According to CCSD(T)//PBE0-D3(BJ), the gas-phase reaction CoCp(CO)(PH3) → CoCp(PH3) + CO (remark: a large T1 diagnostic) has a bond dissociation enthalpy at 298 K of 178.6 kJ mol⁻¹.
According to GGA-PBEsol, O-deficient, N-doped monoclinic ZrO₂ (P21/c), 6.25% of anion sites holding N and 3.12% of O sites empty for charge neutrality (no external stress, supercell composition Zr₃₂O₅₈N₄) (remark: not checked against measurements) has a shortest pseudocubic lattice parameter of 5.151 Å, a second-longest pseudocubic lattice parameter of 5.202 Å and a maximum pseudocubic lattice parameter of 5.310 Å.
At the GGA-PBEsol level, the Cu vacancy on Al-terminated θ-CuAl2(001) (non-reconstructed surface, lowest-γ termination) (remark: the same calculation in r2SCAN missed its lab check on pure metals' adatoms; its lowest form is Al vacancy plus Al on Cu's site) shows a migration activation energy of 0.71 eV, a diffusion activation energy Q = E_f + Em, stoichiometric crystal at 300 °C of 1.61 eV and a saddle-point energy relative to the unreconstructed defect of 0.71 eV.
According to r2SCAN with half a core hole, an O atom (neighbours Ga at 1.82 Å (which has 4 O), Zn at 2.01 Å (5 O), In at 2.10 Å (6 O)) in a-InGaZnO (In:Ga:Zn = 1:2:1) (undefected host, quenched structure no. 3, broadening width 1 eV, energies corrected to reproduce the experimental peak in ZnO) (remark: not checked against measurements; a learned potential made the glass) has an O K-edge absorption cross section at the 1st of 3 peaks of 0.95 Mb, a σ_abs at O K-edge peak 2 of 3 of 0.97 Mb and an oxygen K-edge X-ray absorption cross section at peak 3 of 3 of 0.87 Mb.